1. Hf_Si defect 4.5 Å beneath the Mo/Si-terminated tetragonal MoSi2(110) surface: rev-vdW-DF2 Δz of Hf from the topmost clean-surface atoms (positive outward) -4.47 Å, Hf off-centering distance 0.10 Å, d_min(Hf–Mo) 2.68 Å, d_min(Hf–Si) 2.68 Å, Bader charge on Hf 1.23 e, largest atomic displacement in the host lattice 0.16 Å